Computed values

1. AlSc4YN6 (space group No. 12), (100) slab, 4.7 Å thick layer: mTASK E_vac − EF 1.9 eV
2. Zr6PtPd (space group Pm-3), Hf substituting for Zr, 1 in 24: DFT (r2SCAN) near-Fermi-level density of states (DOS, window half-width ≈ 0.4 eV) 1.053 states/eV per atom
3. Sr2Ag2Ge (space group C2/c): DFT-PBEsol V/N 25 A^3/atom
4. Ni3InN (space group Pm-3m), Al substituting for In, 1 in 8: hybrid DFT (HSE06) near-Fermi-level density of states (DOS, window half-width ≈ 0.4 eV) 0.196 states/eV per atom
5. Zn2CaCs2S4 (space group No. 12): DFT-PBEsol shear modulus (VRH average) 19.88 GPa, Hill-averaged Young's modulus 49.50 GPa, Poisson's ratio (Hill) 0.245, isotropic aggregate VP 3.804 km s⁻¹, transverse sound velocity vt of the polycrystalline aggregate 2.210 km s⁻¹, elastic Debye temperature θD 247.7 K
6. MgMnZn6 (space group Amm2), (010) surface, 12.4 Å film: BEEF-vdW near-Fermi-level density of states (DOS, window half-width ≈ 0.2 eV) 0.464 states/eV per atom, spin polarization ratio near the Fermi energy -22.37 %, largest atomic spin magnetic moment 2.908 μ_B
7. Zn2Sn2P2BiSb (space group No. 1): B1WC (remark: doubtful) theoretical band gap Eg 0.7 eV
8. Mn2ZnC (space group R-3m), (11-20) surface, 5.6 Å film: hybrid DFT (HSE06) theoretical band gap Eg 0.0 eV
9. SnHf3S8 (space group No. 10), nanosheet, layer number N = 1: r2SCAN+rVV10 electron effective mass 0.34 m0
10. PuSe (space group Fm-3m): MACE-MPA-0 (machine-learned potential) isotropic aggregate VP 3.307 km s⁻¹, transverse sound velocity vt of the polycrystalline aggregate 1.921 km s⁻¹, elastic Debye temperature θD 216.0 K
11. TcNa2I6 (space group No. 148), nanosheet, layer number N = 1: DFT (r2SCAN) near-Fermi-level density of states (DOS, window half-width ≈ 0.2 eV) 1.518 states/eV per atom
12. ordered In0.4Al0.6P0.2As0.8 (space group No. 119), neutral indium on the aluminum site (In_Al) (next to 4 As), relative to the pure elements, supercell of 30 atoms: PET-OMat-S (machine-learned potential) E_f 0.6 eV